Computed values

With GGA-PBE, we obtain for an AgCa(010) slab (Cmcm, no. 63) (slab thickness = 5.7 Å) (remark: doubtful) a density of states within about 0.2 eV of the Fermi level of 0.729 states/eV per atom.